Calculated properties

| Crystal | Space group | Theory | Result |
|---|---|---|---|
| Y3GeTe2 | Immm, orthorhombic | r2SCAN+rVV10 | number of electrons in occupied 4d states per Y atom 2.1; number of electrons in occupied 4s states per Ge atom 1.4; Ge 4s-band center vs. E_F (occupied states) -8.47 eV; number of electrons in occupied 4p states per Ge atom 3.3; Ge 4p-band center vs. E_F (occupied states) -2.01 eV; number of electrons in occupied 5s states per Te atom 1.6 |
| Sr2Rh2Ga | C2/c, monoclinic | r2SCAN meta-GGA | number of electrons in occupied 4d states per Rh atom 8.7; Rh 4d-band center vs. E_F (occupied states) -1.83 eV; number of electrons in occupied 4s states per Ga atom 1.4; Ga 4s-band center vs. E_F (occupied states) -6.41 eV; number of electrons in occupied 4p states per Ga atom 2.3; Ga 4p-band center vs. E_F (occupied states) -2.56 eV |
| RaUS3 | Pnma, orthorhombic | r2SCAN+rVV10 | number of electrons in occupied 6d states per U atom 2.5; number of electrons in occupied 5f states per U atom 2.9; occupied U 5f band centre relative to the VBM -0.92 eV; number of electrons in occupied 3p states per S atom 4.7; occupied S 3p band centre relative to the VBM -2.81 eV |
| Ag3Zn3Ga2 | C2/m | r2SCAN meta-GGA | number of electrons in occupied 4d states per Ag atom 9.8; Ag 4d-band center vs. E_F (occupied states) -5.42 eV; number of electrons in occupied 3d states per Zn atom 10; Zn 3d-band center vs. E_F (occupied states) -7.86 eV; number of electrons in occupied 4s states per Ga atom 1.5; Ga 4s-band center vs. E_F (occupied states) -6.29 eV |
| Na2S2O7 (sodium disulfate) | P-1, triclinic | r2SCAN meta-GGA | number of electrons in occupied 3p states per S atom 1.3; occupied S 3p band centre relative to the VBM -6.23 eV; number of electrons in occupied 2p states per O atom 4.9; occupied O 2p band centre relative to the VBM -2.82 eV |
| C8H5Cl2NO | P2_1/c, monoclinic | r2SCAN+rVV10 | number of electrons in occupied 2p states per N atom 3.6; occupied N 2p band centre relative to the VBM -6.15 eV; number of electrons in occupied 3p states per Cl atom 5.0; occupied Cl 3p band centre relative to the VBM -3.27 eV |
| PrNi3 | R-3m, rhombohedral | r2SCAN meta-GGA | number of electrons in occupied 5d states per Pr atom 2.6; Pr 5d-band center vs. E_F (occupied states) -2.72 eV; number of electrons in occupied 3d states per Ni atom 8.8; Ni 3d-band center vs. E_F (occupied states) -1.90 eV |
| CsPuBr6 | R-3m, rhombohedral | r2SCAN+U | number of electrons in occupied 5p states per Cs atom 6.0; occupied Cs 5p band centre relative to the VBM -6.88 eV; number of electrons in occupied 6d states per Pu atom 2.5; number of electrons in occupied 5f states per Pu atom 4.9; occupied Pu 5f band centre relative to the VBM -2.04 eV; number of electrons in occupied 4p states per Br atom 5.2 |
| LiTlGeF6 | P312, trigonal | r2SCAN meta-GGA | number of electrons in occupied 6s states per Tl atom 1.9; occupied Tl 6s band centre relative to the VBM -1.23 eV; number of electrons in occupied 6p states per Tl atom 0.3; occupied Tl 6p band centre relative to the VBM -3.24 eV; number of electrons in occupied 4s states per Ge atom 0.5; occupied Ge 4s band centre relative to the VBM -7.68 eV |
| KSn2 | P6_3/mmc, hexagonal | r2SCAN meta-GGA | number of electrons in occupied 3p states per K atom 6.0; K 3p-band center vs. E_F (occupied states) -15.08 eV; number of electrons in occupied 5s states per Sn atom 1.6; Sn 5s-band center vs. E_F (occupied states) -6.75 eV; number of electrons in occupied 5p states per Sn atom 2.7; Sn 5p-band center vs. E_F (occupied states) -2.48 eV |
| C6H12O2N2 | P-1 | r2SCAN+rVV10 | number of electrons in occupied 2p states per C atom 2.7; occupied C 2p band centre relative to the VBM -4.36 eV; number of electrons in occupied 1s states per H atom 0.7; occupied H 1s band centre relative to the VBM -5.10 eV; number of electrons in occupied 2p states per O atom 4.7; occupied O 2p band centre relative to the VBM -2.46 eV |
| Cr3Mn | P4/mmm, tetragonal | r2SCAN meta-GGA | number of electrons in occupied 3d states per Cr atom 5.1; Cr 3d-band center vs. E_F (occupied states) -2.76 eV; number of electrons in occupied 3d states per Mn atom 5.6; Mn 3d-band center vs. E_F (occupied states) -3.59 eV |
| Ti2IrGa | F-43m, cubic | r2SCAN meta-GGA | number of electrons in occupied 3d states per Ti atom 2.9; Ti 3d-band center vs. E_F (occupied states) -1.84 eV; number of electrons in occupied 5d states per Ir atom 8.0; Ir 5d-band center vs. E_F (occupied states) -3.27 eV; number of electrons in occupied 4s states per Ga atom 1.2; Ga 4s-band center vs. E_F (occupied states) -7.52 eV |
| MgIrSn | F-43m, cubic | r2SCAN meta-GGA | number of electrons in occupied 5d states per Ir atom 8.5; Ir 5d-band center vs. E_F (occupied states) -2.51 eV; number of electrons in occupied 5s states per Sn atom 1.6; Sn 5s-band center vs. E_F (occupied states) -7.87 eV; number of electrons in occupied 5p states per Sn atom 2.9; Sn 5p-band center vs. E_F (occupied states) -3.47 eV |
| Y2NiZn | Amm2, orthorhombic | r2SCAN meta-GGA | number of electrons in occupied 4d states per Y atom 2.3; Y 4d-band center vs. E_F (occupied states) -1.71 eV; number of electrons in occupied 3d states per Ni atom 8.9; Ni 3d-band center vs. E_F (occupied states) -1.82 eV; number of electrons in occupied 3d states per Zn atom 9.9; Zn 3d-band center vs. E_F (occupied states) -7.44 eV |
| Ba3S4Br2 | C2/c, monoclinic | r2SCAN+rVV10 | number of electrons in occupied 5p states per Ba atom 6.0; occupied Ba 5p band centre relative to the VBM -12.32 eV; number of electrons in occupied 3p states per S atom 4.8; occupied S 3p band centre relative to the VBM -2.36 eV; number of electrons in occupied 4p states per Br atom 5.8; occupied Br 4p band centre relative to the VBM -2.66 eV |
| ScMnPdPt | F-43m, cubic | r2SCAN meta-GGA | number of electrons in occupied 3d states per Sc atom 1.8; Sc 3d-band center vs. E_F (occupied states) -3.03 eV; number of electrons in occupied 3d states per Mn atom 5.4; Mn 3d-band center vs. E_F (occupied states) -3.47 eV; number of electrons in occupied 4d states per Pd atom 9.4; Pd 4d-band center vs. E_F (occupied states) -3.52 eV |
| NaCuCrTe3 | P2_1/m, monoclinic | r2SCAN+rVV10 | number of electrons in occupied 3d states per Cu atom 9.8; Cu 3d-band center vs. E_F (occupied states) -2.66 eV; number of electrons in occupied 3d states per Cr atom 4.9; Cr 3d-band center vs. E_F (occupied states) -2.04 eV; number of electrons in occupied 5s states per Te atom 1.8; Te 5s-band center vs. E_F (occupied states) -11.11 eV |
| FeP3 | Im-3, cubic | r2SCAN meta-GGA | number of electrons in occupied 3d states per Fe atom 6.9; Fe 3d-band center vs. E_F (occupied states) -1.92 eV; number of electrons in occupied 3p states per P atom 3.4; P 3p-band center vs. E_F (occupied states) -3.95 eV |
| MgRh2IrO6 | R3, rhombohedral | r2SCAN meta-GGA | number of electrons in occupied 4d states per Rh atom 7.3; occupied Rh 4d band centre relative to the VBM -2.55 eV; number of electrons in occupied 5d states per Ir atom 6.7; occupied Ir 5d band centre relative to the VBM -3.30 eV; number of electrons in occupied 2p states per O atom 5.0; occupied O 2p band centre relative to the VBM -4.74 eV |
| CuCo3Pd2Se8 | R3m, rhombohedral | r2SCAN meta-GGA | number of electrons in occupied 4p states per Se atom 4.4; Se 4p-band center vs. E_F (occupied states) -3.83 eV |
| RaAm(PO4)2 | C2/c, monoclinic | r2SCAN meta-GGA | number of electrons in occupied 6d states per Am atom 1.3; occupied Am 6d band centre relative to the VBM -4.05 eV; number of electrons in occupied 5f states per Am atom 5.8; occupied Am 5f band centre relative to the VBM -1.26 eV; number of electrons in occupied 3p states per P atom 1.0; occupied P 3p band centre relative to the VBM -5.14 eV |
| La8RuIn2 | C2/m, monoclinic | r2SCAN meta-GGA | number of electrons in occupied 5s states per In atom 1.2; In 5s-band center vs. E_F (occupied states) -5.32 eV; number of electrons in occupied 5p states per In atom 2.2; In 5p-band center vs. E_F (occupied states) -1.32 eV |
| Cs3RbTl2F6 | C2/m, monoclinic | r2SCAN meta-GGA | number of electrons in occupied 6p states per Tl atom 0.5; occupied Tl 6p band centre relative to the VBM -2.46 eV; number of electrons in occupied 2p states per F atom 5.8; occupied F 2p band centre relative to the VBM -1.67 eV |
| MnIrZnGa | F-43m, cubic | r2SCAN meta-GGA | number of electrons in occupied 3d states per Mn atom 5.7; Mn 3d-band center vs. E_F (occupied states) -3.37 eV; number of electrons in occupied 5d states per Ir atom 8.3; Ir 5d-band center vs. E_F (occupied states) -3.04 eV; number of electrons in occupied 3d states per Zn atom 9.9; Zn 3d-band center vs. E_F (occupied states) -7.78 eV |
| FrRb2Br3 | P-3m1, trigonal | r2SCAN+rVV10 | number of electrons in occupied 4p states per Rb atom 6.0; occupied Rb 4p band centre relative to the VBM -8.71 eV; number of electrons in occupied 4p states per Br atom 5.8; occupied Br 4p band centre relative to the VBM -0.35 eV |
| Ag2NbVS4 | P-6m2, hexagonal | r2SCAN meta-GGA | number of electrons in occupied 4d states per Ag atom 9.8; Ag 4d-band center vs. E_F (occupied states) -4.87 eV; number of electrons in occupied 4d states per Nb atom 4.2; Nb 4d-band center vs. E_F (occupied states) -3.25 eV; number of electrons in occupied 3d states per V atom 3.8; V 3d-band center vs. E_F (occupied states) -2.53 eV |
| chalcopyrite Ga0.5Al0.5As | - | r2SCAN meta-GGA | number of electrons in occupied 4p states per As atom 3.8; occupied As 4p band centre relative to the VBM -2.75 eV |
| Ba6RhAu2O | P2_1/c, monoclinic | r2SCAN meta-GGA | number of electrons in occupied 5p states per Ba atom 5.9; Ba 5p-band center vs. E_F (occupied states) -14.07 eV; number of electrons in occupied 4d states per Rh atom 9.1; Rh 4d-band center vs. E_F (occupied states) -1.72 eV; number of electrons in occupied 5d states per Au atom 9.8; Au 5d-band center vs. E_F (occupied states) -4.53 eV |
| ZnGa3Sn | P2_1/m, monoclinic | r2SCAN meta-GGA | number of electrons in occupied 5s states per Sn atom 1.3; Sn 5s-band center vs. E_F (occupied states) -7.12 eV; number of electrons in occupied 5p states per Sn atom 2.5; Sn 5p-band center vs. E_F (occupied states) -3.45 eV |
| Mn3Pd4Ga | I4/mmm, tetragonal | r2SCAN meta-GGA | number of electrons in occupied 4p states per Ga atom 2.5; Ga 4p-band center vs. E_F (occupied states) -3.83 eV |
| Sr3Rh2Ga2 | Pbcm, orthorhombic | r2SCAN meta-GGA | number of electrons in occupied 4d states per Rh atom 8.7; Rh 4d-band center vs. E_F (occupied states) -1.94 eV; number of electrons in occupied 4s states per Ga atom 1.5; Ga 4s-band center vs. E_F (occupied states) -6.28 eV; number of electrons in occupied 4p states per Ga atom 2.6; Ga 4p-band center vs. E_F (occupied states) -1.92 eV |